Computed values

compound & system & theory & interatomic Cl-Al distance in the activated complex (bond made by the reaction) [angstrom] & interatomic B-F distance in the activated complex (bond made by the reaction) [angstrom] & B-Cl separation at the saddle point (bond broken in the reaction) [angstrom] & r‡(F-Al), shorter of two cleaved bonds [angstrom] & r‡(F-Al), longer of two cleaved bonds [angstrom] & lower bound on the imaginary frequency of the transition state [cm⁻¹] \\
\hline
fluorinated (0001)-oriented alpha-phase Al₂O₃, fluorine areal density 15.3×10¹⁴ cm⁻² & ligand transfer F* + BCl3 → Cl* + BFCl2, which hands Cl to a top Al atom (originally bonded to 3 O and 3 F), cell area 1.37 nm² & r²SCAN+rVV10 & 2.21 & 1.48 & 2.13 & 1.94 & 2.96 & 102 \\